Computed values

When substitutional Sn on the As site (site 2 of 2) in Ga6PAs5 [P31m] (1 out of 15) is calculated with r2SCAN+D3(BJ)-ATM (remark: doubtful), the energy of substitution is 1.89 eV. We ran HSE06+D3(BJ) on substitutional P on the Se site (6-fold site) in Sb2Se2Te [R3m] (1 out of 14) (remark: doubtful: it includes the strain energy of another functional's geometry) and found that its energy of substitution is 1.28 eV. When Bi substituting for W in ZnWN2 [P63mc] (1 in 8) is calculated with HSE06 (remark: doubtful: it includes the strain energy of another functional's geometry), the energy of substitution is 9.36 eV. We ran BEEF-vdW on Hf substituting for Cd in Ag2CdSiS4 [Pmn21] (1 in 4) (remark: doubtful: it includes the strain energy of another functional's geometry) and found that its energy of substitution is 0.66 eV. We ran SevenNet-l3i5 (machine-learned potential) on Hg substituting for Zn in Ag2ZnSiO4 [Pc] (1 in 4) and found that its energy of substitution is 2.72 eV. We ran PET-OMat-S (machine-learned potential) on Co substituting for Ni in Zr2Ti3Ni2 [C2/m] (1 in 8) and found that its energy of substitution is 0.04 eV. We ran PBEsol on substitutional Au on the Ru site in MoRu2Ni [P4/mmm] (1 out of 16) and found that its energy of substitution is 0.65 eV. We ran vdW-DF-cx on substitutional Au on the In site in delafossite AgInO2 (1 out of 7) (remark: doubtful: it includes the strain energy of another functional's geometry) and found that its energy of substitution is 5.05 eV. When substitutional Ge on the In site (site 1 of 3) in Sc2In3GaN6 [P3m1] (1 out of 9) is calculated with r2SCAN, the energy of substitution is 1.51 eV. When substitutional Sn on the Ti site in ZrTi2N [Cmmm] (1 out of 18) is calculated with MACE-MPA-0 (machine-learned potential), the energy of substitution is 1.54 eV. When substitutional Ge on the Si site in Y6Si2SbTe3 [P-1] (1 out of 6) is calculated with PET-OMAD-S (machine-learned potential), the energy of substitution is -0.38 eV. When substitutional As on the Te site (site 1 of 2) in Hf2Se3Te [P3m1] (1 out of 8) is calculated with SG4 (remark: doubtful: it includes the strain energy of another functional's geometry), the energy of substitution is 0.92 eV. When substitutional Sb on the Cr site in CrGaAl2 [I4/mmm] (1 out of 8) is calculated with PBEsol, the energy of substitution is 3.07 eV. When substitutional Hf on the Nb site in NbVF6 [Fm-3m] (1 out of 4) is calculated with PBEsol (remark: not the ground state), the energy of substitution is -3.74 eV. When substitutional Al on the Pd site in pyrite-type PdSe2 (1 out of 8) is calculated with r2SCAN, the energy of substitution is -0.59 eV. We ran PET-OMat-S (machine-learned potential) on Hg substituting for Au (4-fold site) in Ba2PdAu3Zn4 [P-4m2] (1 in 12) and found that its energy of substitution is 0.67 eV. We ran PET-OMAD-S (machine-learned potential) on Mo substituting for Ti (14-fold site) in Ti10Sn7 [P-31m] (1 in 20) and found that its energy of substitution is 0.82 eV. We ran MS1 on substitutional C on the P site in CsRbCd2P2 [P-3m1] (1 out of 8) (remark: doubtful: it includes the strain energy of another functional's geometry) and found that its energy of substitution is 4.77 eV. We ran LDA on Ge substituting for Sn (site 5 of 5) in Sn5S9Se [P3m1] (1 in 15) (remark: doubtful: it includes the strain energy of another functional's geometry) and found that its energy of substitution is 0.59 eV. We ran SCAN+rVV10 on Sn substituting for Nb in LiNbO2 [P63/mmc] (1 in 8) (remark: doubtful: it includes the strain energy of another functional's geometry) and found that its energy of substitution is 6.77 eV. We ran r2SCAN on substitutional Br on the Te site (site 5 of 6) in Mg2Cd5STe6 [Cm] (1 out of 12) and found that its energy of substitution is 0.56 eV. When As substituting for S (site 2 of 3) in Cd4S3Te [R3m] (1 in 12) is calculated with MACE-MPA-0+D3(BJ) (machine-learned potential), the energy of substitution is 1.59 eV. We ran PBEsol on Y substituting for Sc in MgSc2Si2 [P4/mbm] (1 in 12) and found that its energy of substitution is 0.00 eV. When substitutional Bi on the vanadium site in LuVO4 [C2/c] (1 out of 4) is calculated with OFR2 (remark: doubtful: it includes the strain energy of another functional's geometry), the energy of substitution is 6.62 eV. We ran r2SCAN+SOC on substitutional P on the Se site (site 1 of 3) in Cu3SbSe4 [Pmn21] (1 out of 16) (remark: doubtful: it includes the strain energy of another functional's geometry) and found that its energy of substitution is 0.58 eV. When substitutional K on the Sr site in Sr2Pd3GaGe4 [C222] (1 out of 6) is calculated with PET-OMAD-S (machine-learned potential), the energy of substitution is 1.85 eV. When substitutional Cu on the Be site in BeAg2SnSe4 [I-42m] (1 out of 4) is calculated with PET-OMAD-S (machine-learned potential), the energy of substitution is 1.18 eV. When substitutional Pd on the Al site in Al6Ge5 [R-3c] (1 out of 24) is calculated with PBEsol, the energy of substitution is 0.00 eV. We ran r2SCAN on substitutional Sn on the P site in CsNaCuP [P21/m] (1 out of 8) and found that its energy of substitution is 1.84 eV. We ran HSE06 on substitutional Tl on the Hg site (site 3 of 4) in CdHg2Te3 [Pm] (1 out of 8) (remark: doubtful: it includes the strain energy of another functional's geometry) and found that its energy of substitution is 0.71 eV. We ran PBEsol on substitutional Sb on the P site (4-fold site) in MoP2 [Cmc21] (1 out of 24) and found that its energy of substitution is 1.67 eV. When substitutional Te on the P site (9-fold site) in MgCo6P4 [P-6m2] (1 out of 12) is calculated with PET-MAD-S 1.6 (machine-learned potential), the energy of substitution is 3.32 eV.